formula, space group, method, remark, hole mass (harmonic mean over directions) [m_e]
BaCu2S2, I4/mmm, DFT-PBE, doubtful, 0.391